Calculated properties

Compound & Space group & Method & Remark & Lowest photon energy with direct absorption coefficient α_dir ≥ 1 μm⁻¹ [eV] & Theoretical optical absorption onset relative to Eg [eV] & Lowest photon energy with direct absorption coefficient α_dir ≥ 10 μm⁻¹ [eV] & α_dir(589 nm) [per μm] & Ideal PCE at 0.5 μm absorber thickness (direct transitions only) [%] \\
\hline
Y₃LuO₆ & C2 & r2SCAN shifted to the HSE06 gap & - & 5.68 & 0.08 & 6.49 & 0.00 & 0.0 \\
InCeSrCl₆ & P3̄1c & r2SCAN+U shifted to the HSE06 gap & - & 5.38 & 0.93 & 6.71 & 0.00 & 0.0 \\
Ca5TiSn4(BO3)10 & P-1 & r2SCAN shifted to the HSE06 gap & - & 5.05 & 0.05 & 5.15 & 0.00 & 0.0 \\
NaZrO₅P & C2/c & r2SCAN shifted to the HSE06 gap & - & 6.28 & 0.40 & 6.39 & 0.00 & 0.0 \\
MgNiTiO₉P₂ & Pnma & r2SCAN+U shifted to the HSE06 gap & - & 4.63 & 0.08 & 5.11 & 0.00 & 0.0 \\
LaFeWO6 & Pc & r2SCAN+U shifted to the HSE06 gap & - & 3.36 & 0.11 & 3.63 & 0.00 & 1.9 \\
NbAlCa₂O₆ & P2₁/c & r2SCAN shifted to the HSE06 gap & - & 5.28 & 0.18 & 5.45 & 0.00 & 0.0 \\
InGaGeF6 & P3m1 & r2SCAN+rVV10 shifted to the HSE06 gap & - & 4.31 & 0.06 & 4.46 & 0.00 & 0.0 \\
Cs₃Sb₂N₃O₉F₆ & C2/c & r2SCAN shifted to the HSE06 gap & - & 4.70 & 0.02 & 4.74 & 0.00 & 0.0 \\
C₁₃H₈Cl₄N₂ & P1̄ & r2SCAN+rVV10 shifted to the HSE06 gap & - & 3.93 & 0.10 & 4.04 & 0.00 & 0.1 \\
ZnDy₂S₄ & Pnma & r2SCAN shifted to the HSE06 gap & 4f levels left out & 3.76 & 0.44 & 4.16 & 0.00 & 0.7 \\
C15H15NO3S & P-1 & r2SCAN+rVV10 shifted to the HSE06 gap & - & 4.79 & 0.01 & 4.95 & 0.00 & 0.0 \\
CrIn₃O₆ & R3̄ & r2SCAN+U shifted to the HSE06 gap & - & 4.04 & 1.04 & 4.66 & 0.00 & 0.6 \\
Mg₃(AsO₄)₂·8H₂O & C2/m & r2SCAN+rVV10 shifted to the HSE06 gap & - & 6.54 & 0.19 & 7.28 & 0.00 & 0.0 \\
Ac₂YK₃O₆ & C2/m & r2SCAN shifted to the HSE06 gap & - & 5.08 & 0.32 & 5.46 & 0.00 & 0.0 \\
CrInF₆ & C2/m & r2SCAN+U+rVV10 shifted to the HSE06 gap & - & 5.74 & 0.46 & 7.94 & 0.00 & 0.0 \\
C₁₁H₁₆N₂O₆Zn & P1 & r2SCAN+rVV10 shifted to the HSE06 gap & - & 5.35 & 0.04 & 5.87 & 0.00 & 0.0 \\
Tb₂PrRb₃S₆ & C2/m & r2SCAN+rVV10 shifted to the HSE06 gap & 4f levels left out & 3.69 & 0.54 & 3.79 & 0.00 & 0.6 \\
U₂BaNa₂O₇ & I4/mmm & r2SCAN+U shifted to the HSE06 gap & - & 5.19 & 1.38 & 5.31 & 0.00 & 0.1 \\
AlBiTeO₆ & P3̄1c & r2SCAN shifted to the HSE06 gap with spin–orbit coupling & - & 3.59 & 0.24 & 3.99 & 0.00 & 0.8 \\
ZrRbCs₂OF₅ & I4mm & r2SCAN shifted to the HSE06 gap & - & 6.65 & 0.25 & 7.50 & 0.00 & 0.0 \\
CoCdBr₄ & C222₁ & r2SCAN+U+rVV10 shifted to the HSE06 gap & - & 3.95 & 0.02 & 4.05 & 0.00 & 0.0 \\
barytocalcite BaCaC₂O₆ & - & r2SCAN shifted to the HSE06 gap & - & 7.45 & 0.73 & 8.20 & 0.00 & 0.0 \\
Cs2Tl2SnBr6 & C2/m & r2SCAN+rVV10 shifted to the HSE06 gap & - & 3.29 & 0.05 & 3.62 & 0.00 & 2.2 \\